First-principles data

Crystal	Space group	Theory	Remark	ω_max(Γ) [cm⁻¹]
AgCuHgSiS4	I-4	PET-OMAD-S+D3(BJ) (machine-learned potential)	without LO-TO splitting	515
ScAgS2	P3m1	MACE-MPA-0 (machine-learned potential)	without LO-TO splitting	347
orthorhombic Ba7Y3O2	Cmmm	SevenNet-l3i5 (machine-learned potential)	without LO-TO splitting	156
orthorhombic Sr2PtO4	Cmmm	r²SCAN	without LO-TO splitting	529